formula	symmetry	theory	result
hexagonal CuNbSe<sub>2</sub>	P6<sub>3</sub>mc	r²SCAN	crystallographic density D<sub>x</sub> 6.92 g/cm3; formation energy with respect to competing phases 65 meV atom⁻¹; cohesive energy per atom 4.55 eV per atom
trigonal BaCdHSb	P3m1	QSGW with the vertex	QP energy gap at the vertex-corrected QSGW level 1.80 eV; lowest direct QP bandgap (QSGW incl. vertex correction) 1.84 eV
Li4Zn3Si	P-6m2	r²SCAN+rVV10	calculated E<sub>g</sub> 0.00 eV
rhombohedral CaCl<sub>6</sub>Ga<sub>2</sub>	R-3	r²SCAN+rVV10	crystallographic density D<sub>x</sub> 2.53 g/cm3; formation energy with respect to competing phases -1 meV atom⁻¹; cohesive energy per atom 3.57 eV per atom